## RbSrBrCl₂ (space group P4/mbm, #127)
r²SCAN+rVV10 results
magnetic moment: 0.00 μB/atom

## TlBa₂TaO₆ (space group Fm-3m, #225)
r²SCANh results
magnetic moment: 0.00 μB/atom

## U3Bi2N2 (space group I4/mmm)
DFT-r2SCAN results
magnetic moment: 0.88 μB/atom

## MgZnGe₂P₄ (space group I-4, #82)
r²SCANh results
magnetic moment: 0.00 μB/atom

## PaCI (space group P4/nmm)
r²SCAN+rVV10 results
magnetic moment: 0.00 μB/atom

## NaBeSb (space group P6₃/mmc, #194)
HSEsol results
magnetic moment: 0.00 μB/atom

## ScAl(BO₃)₂ (space group P312, #149)
DFT-r2SCAN results
magnetic moment: 0.00 μB/atom

## ScOs₂Sb (space group Fm-3m, #225)
r²SCAN+rVV10 results
magnetic moment: 0.00 μB/atom

## InAlSe₃ (space group R3m, #160)
DFT-r2SCAN results
magnetic moment: 0.00 μB/atom

## CuMg2NiO4 (space group P2/m)
r²SCAN+U results
magnetic moment: 0.00 μB/atom

## RbK₂YV₂O₈ (space group P-3m1, #164)
DFT-r2SCAN results
magnetic moment: 0.00 μB/atom

## ZrCo₆Ge₆ (space group P6/mmm, #191)
DFT-r2SCAN results
magnetic moment: 0.00 μB/atom

## CaMn(CO3)2 (space group P21/c)
r²SCAN+U results
magnetic moment: 0.00 μB/atom

## Cs3Cu2Br2Cl3 (space group R32)
r²SCAN+rVV10 results
magnetic moment: 0.00 μB/atom

## Gd₃YSbAs₃ (space group Pm-3m, #221)
DFT-r2SCAN results
magnetic moment: 0.00 μB/atom

## LaHgAlTe4 (space group I222)
DFT-r2SCAN results
magnetic moment: 0.00 μB/atom